DFT results

Within HSE06@PBE, YGe2TaO6 (P4/mmm, no. 123) is found to have a calculated band gap of 1.98 eV.

HfTiB4 (P6/mmm, no. 191) (under uniaxial strain of +1.2% in the [0001] direction) was studied in MACE-MPA-0 (machine-learned potential), where its min. optical phonon freq. at Γ (imag. as negative) equals 194.9 cm-1.